DFT results

| compound | symmetry | functional | result |
|---|---|---|---|
| TaNb3V2C6 | C2/m | r2SCAN | computed band gap 0.00 eV |
| trigonal ordered Cd0.5Hg0.5S | P3m1, no. 156 | PBEsol | computed smallest direct gap 0.172 eV |
| trigonal NbMoSe3Te | P3m1, no. 156 | PBE+D3(BJ) | density 7.194 g/cm³; mean distance to the nearest neighbour 2.590 Å; lattice constant a 3.403 Å; lattice constant c 12.74 Å; mean distance from the Nb site to its 6 nearest neighbours 2.587 Å |
| AlScTa2O8 | P2 | PBEsol | density 7.178 g/cm³; mean distance to the nearest neighbour 1.929 Å; lattice constant a 4.655 Å; lattice constant b 5.586 Å; lattice constant c 4.998 Å; β of the conventional cell 90.06 ° |